Calculated properties

Formula & System & Method & Remark & Segregation energy relative to the most stable site in bulk W (negative = favourable) [eV] \\
\hline
O diffusion along the coherent interface of W(001) with TiN(001) & periodic interface cell with 1:1 surface cells, 0° between the lattices, TiN strain 5.9% × 5.9% & RPBE & the same calculation in r2SCAN missed its lab check; an idealized interface & -1.46 \\